Computed values

According to PBE0-D3(BJ)//ωB97X-D3(BJ), the reaction CF₃CHF(g) + e⁻ → CF₃CF⁺(g) + H(g) + 2e⁻ (parent molecule: 1,2,2,2-tetrafluoroethyl radical) (remark: not checked against measurements) has a thermochemical threshold Eth(0 K) of 14.45 eV.
According to B2GP-PLYP-D3(BJ)//ωB97X-D3(BJ), the gas-phase dissociative ionization e⁻ + MoCl4(NEt2) → MoCl3(NEt2) + Cl⁺ + 2 e⁻ (remark: not checked against measurements) has a thermochemical threshold Eth(0 K) of 15.39 eV.